DFT results

## a-InGaZnO4 (low density, 5.24 g/cc), Ga atom (bonded to 4 O at 1.85 to 1.97 Å), sample 1, generated by quenching, no defect introduced
r2SCAN with semicore states results
remark: such values missed their lab check; a learned potential made the glass
gallium-71 quadrupolar coupling C_Q: -23.9 MHz

## Mn_4/ML-WSe2 (ML = monolayer), most stable cluster geometry obtained, surface reaction not included
PBEsol results
remark: the same calculation in r2SCAN+rVV10 missed its lab check
average adatom–adatom binding energy per atom of the cluster, isolated-adatom reference (positive = attractive): 1.14 eV
dissociation energy for loss of one atom as an isolated adatom: 1.73 eV
Eb = (E_slab + n E_atom − E_cluster/slab)/n: 1.93 eV
fragmentation energy into adsorbed clusters of 2 and 2 atoms: 2.65 eV

## Pca2₁ HfO2 with Ce on 12.5% of cation sites, the dopants filling neighbouring cation planes one after another along a, unstrained Hf28Ce4O64 supercell
HSE06 results
remark: not checked against measurements
direction-averaged optical permittivity: 4.57

## a-In–Ga–Zn–O with cation ratio In:Ga:Zn = 2:1:1, Ga atom (bonded to 4 O at 1.82 to 1.86 Å), sample 5, generated by quenching, no defect introduced
r2SCAN with semicore states results
remark: such values missed their lab check; a learned potential made the glass
gallium-71 quadrupolar coupling C_Q: 20.4 MHz

## gas-phase reaction [ScCl3]2 → 2 ScCl3
a collision-limit estimate on r2SCAN-D4//PBE0-D3(BJ) results
remark: not checked against measurements
log10 of an upper bound on the high-pressure rate constant in s⁻¹ at 200 °C: -3.1
log10 of an upper bound on the high-pressure rate constant in s⁻¹ at 300 °C: 0.7
log10 of an upper bound on the high-pressure rate constant in s⁻¹ at 400 °C: 3.4

## the aqueous reaction H3PO4 + H8O6Si4 (SMILES O[Si]1(O)O[SiH2]O[SiH2]O[SiH2]O1) → Si(OH)2(OP(O)(OH)2)(OSiH2OSiH2OSiH2OH), undissociated molecules at 1 mol/L in pure water, no explicit solvent
LC-ωPBE-D3(BJ)/SMD//B3LYP-D4 results
remark: checked against only a few measurements
free energy of reaction ΔGr (T = 25 °C): 21.2 kJ/mol

## (110) face of silicon in which every outermost atom carries one hydrogen atom, Si2H6 adsorbed, cell footprint 1.25 nm², gas pressure set to 10 Pa
transition-state theory on HSE06-D3(BJ)//r2SCAN+rVV10 results
remark: not checked against measurements
log10(equilibrium coverage) of the molecularly adsorbed species at 250 °C, as a fraction of sites and with reactions neglected: -8.1

## cleavage of iodine from surface-bound SiClI, with SiCl and I both staying adsorbed, on tetragonal WSi2(112) terminated by silicon
RPBE//rev-vdW-DF2 results
remark: not checked against measurements
reaction energy for separately adsorbed reactants and products: -0.40 eV